{"compound": "SSe₇Sn₃Ta", "space_group": "No. 6", "system": "freestanding sheet, 2-layer", "method": "rVV10", "electronic density of states near the Fermi level (within about 0.2 eV) [states/eV per atom]": 0.171}
{"compound": "Rh2Pd", "space_group": "P-3m1", "system": "(0001) surface, 6.6 Å film", "method": "r2SCAN+SOC", "electronic density of states near the Fermi level (within about 0.2 eV) [states/eV per atom]": 2.194}
{"compound": "AgSbSe₃(100)", "space_group": "No. 12", "system": "6.8 Å thin film", "method": "LDA", "electronic density of states near the Fermi level (within about 0.2 eV) [states/eV per atom]": 0.394}
{"compound": "Ge₂Ir₂La(100)", "space_group": "No. 129", "system": "4.3 Å thin film", "method": "PBEsol", "electronic density of states near the Fermi level (within about 0.2 eV) [states/eV per atom]": 0.648}
{"compound": "Zr4NiCu", "space_group": "I422", "system": "(100) surface, 6.5 Å film", "method": "r²SCAN", "electronic density of states near the Fermi level (within about 0.2 eV) [states/eV per atom]": 1.117}
{"compound": "SbTaTi(100)", "space_group": "No. 139", "system": "4.0 Å thin film", "method": "r2SCAN+SOC", "electronic density of states near the Fermi level (within about 0.2 eV) [states/eV per atom]": 1.280}
{"compound": "Li", "system": "(0001) film, about 15 Å thick", "method": "LDA (VWN)", "electronic density of states near the Fermi level (within about 0.2 eV) [states/eV per atom]": 0.528}
{"compound": "BaPtSrZn", "space_group": "No. 160", "method": "r2SCAN+SOC", "electronic density of states near the Fermi level (within about 0.2 eV) [states/eV per atom]": 0.602}
{"compound": "AgAuPdSn(11-20)", "space_group": "No. 156", "system": "4.6 Å thin film", "method": "HSE06", "remark": "doubtful", "electronic density of states near the Fermi level (within about 0.2 eV) [states/eV per atom]": 0.301}
{"compound": "Co₂N(100)", "space_group": "No. 58", "system": "4.2 Å thin film", "method": "WC", "remark": "doubtful: the average over energy may be far from the value at the Fermi level itself, and can even change the other way", "electronic density of states near the Fermi level (within about 0.2 eV) [states/eV per atom]": 1.223}
{"compound": "HfZrZn4", "system": "(100) film, about 8 Å thick ({11-20} on the underlying hexagonal axes), with Li for the outermost Zn", "method": "PBEsol", "electronic density of states near the Fermi level (within about 0.2 eV) [states/eV per atom]": 0.996}
{"compound": "InMgPt", "system": "slab cut parallel to the (110) plane, approx. thickness 11 Å, Cd instead of the outermost In", "method": "r²SCAN", "electronic density of states near the Fermi level (within about 0.2 eV) [states/eV per atom]": 0.426}
{"compound": "MoTa₄(100)", "space_group": "No. 87", "system": "7.3 Å thin film", "method": "HSE06", "electronic density of states near the Fermi level (within about 0.2 eV) [states/eV per atom]": 0.710}
{"compound": "MgLaSn", "space_group": "P4/nmm", "method": "HSE06", "electronic density of states near the Fermi level (within about 0.2 eV) [states/eV per atom]": 0.670}
{"compound": "V3Mo4", "space_group": "I4/mmm", "system": "(100) surface, 7.6 Å film", "method": "PBEsol", "electronic density of states near the Fermi level (within about 0.2 eV) [states/eV per atom]": 1.002}
{"compound": "AgAl₂Cu₄", "system": "slab cut parallel to the (100) plane, ≈8-Å-thick layer with the outermost Ag substituted by Ni, indices in the ordered crystal's lattice basis", "method": "HISS", "electronic density of states near the Fermi level (within about 0.2 eV) [states/eV per atom]": 0.280}
{"compound": "Nb₅Te", "space_group": "No. 65", "method": "TASK", "electronic density of states near the Fermi level (within about 0.2 eV) [states/eV per atom]": 0.581}
{"compound": "Sr2PtIn6", "space_group": "P-3m1", "system": "(10-10) surface, 11.2 Å film", "method": "r²SCAN", "remark": "doubtful", "electronic density of states near the Fermi level (within about 0.2 eV) [states/eV per atom]": 0.411}
{"compound": "Pt5In", "space_group": "Cmmm", "system": "(010) surface, 6.0 Å film", "method": "r2SCAN-L", "remark": "doubtful", "electronic density of states near the Fermi level (within about 0.2 eV) [states/eV per atom]": 0.888}
{"compound": "Al₂Au₂Cu₃", "space_group": "No. 12", "method": "r²SCAN", "electronic density of states near the Fermi level (within about 0.2 eV) [states/eV per atom]": 0.258}
{"compound": "Ta₅W₄Zn", "system": "slab cut parallel to the (101) plane, approximately 13 Å thick, {510} in cubic notation, with hafnium replacing the outermost tantalum", "method": "PBEsol", "electronic density of states near the Fermi level (within about 0.2 eV) [states/eV per atom]": 0.732}
{"compound": "InSn(001)", "space_group": "No. 59", "system": "13.4 Å thin film", "method": "r2SCAN+SOC", "electronic density of states near the Fermi level (within about 0.2 eV) [states/eV per atom]": 0.359}
{"compound": "Pd₅Sn", "space_group": "No. 65", "method": "HSE06", "electronic density of states near the Fermi level (within about 0.2 eV) [states/eV per atom]": 0.317}
{"compound": "Pd₂Te", "system": "slab cut parallel to the (001) plane, thickness ≈ 12 Å", "method": "LDA", "electronic density of states near the Fermi level (within about 0.2 eV) [states/eV per atom]": 0.572}